{"compound": "single Sb adatom on a MoSe₂ monolayer", "system": "no reaction with the surface", "method": "DFT (PBEsol)", "remark": "the same calculation in r2SCAN+rVV10 missed its lab check", "adatom binding energy Eb, free-atom reference (positive = bound) [eV]": 0.33}
{"compound": "single Re adatom on a free monolayer of MoS2, with one top S in 16 missing", "system": "no reaction with the surface", "method": "rev-vdW-DF2", "remark": "the same calculation in r2SCAN+rVV10 missed its lab check", "adatom binding energy Eb, free-atom reference (positive = bound) [eV]": 4.60}
{"compound": "Re/GaAs(110) (single adatom, bare surface)", "system": "no reaction with the surface", "method": "HSE06+D3(BJ)//r²SCAN+rVV10", "remark": "the same calculation in r2SCAN+rVV10 missed its lab check", "adatom binding energy Eb, free-atom reference (positive = bound) [eV]": 3.45}
{"compound": "a single In adatom on TiN(111), with a full layer of F in the places of the next N", "system": "unreacted with the surface", "method": "r²SCAN+rVV10", "remark": "this method missed its lab check; an idealized termination", "adatom binding energy Eb, free-atom reference (positive = bound) [eV]": 0.91}